Calculated properties

compound & symmetry & case & theory & remark & result \\
\hline
C1 Ta1 Zr1 & P3m1 & - & DFT (LDA) & - & DOS within ~0.2 eV of E_F 0.943 states/eV per atom; average electron speed at the Fermi level 2.898 10⁵ m/s \\
C1 N1 Ti4 V2 & P3̄m1 & - & MS0 & - & DOS within ~0.2 eV of E_F 1.029 states/eV per atom \\
Ga1 Ge1 Ir2 Sr2 & P4mm & - & vdW-DF3-opt1 & - & DOS within ~0.2 eV of E_F 0.525 states/eV per atom \\
Mo1 Re2 Ti1 & Fm3̄m & - & rSCAN & - & DOS within ~0.2 eV of E_F 0.331 states/eV per atom; average electron speed at the Fermi level 4.326 10⁵ m/s \\
Pt1 Rh2 Zn1 & Cmmm & - & DFT-PBEsol & - & DOS within ~0.2 eV of E_F 0.882 states/eV per atom; average electron speed at the Fermi level 4.424 10⁵ m/s; Hill-averaged shear modulus G_H 102.7 GPa; Hill-averaged Young's modulus 270.3 GPa; Poisson's ratio from the Hill-averaged bulk and shear moduli 0.317; polycrystalline longitudinal elastic wave velocity v_l 5.226 km s⁻¹ \\
Cu1 Mo1 Nb2 & P4/mmm & - & r2SCAN-L & - & DOS within ~0.2 eV of E_F 0.846 states/eV per atom; average electron speed at the Fermi level 3.317 10⁵ m/s \\
Cd3 Se2 Sn2 Te3 & R3m & keeping the Sn₂Ge₃Se₂Te₃ lattice & hybrid DFT (HSE06) & - & DOS within ~0.2 eV of E_F 0.104 states/eV per atom \\
TiZn2 & P-62m & - & SCAN+rVV10 & doubtful: the average over energy may be far from the value at the Fermi level itself, and can even change the other way & DOS within ~0.2 eV of E_F 0.482 states/eV per atom \\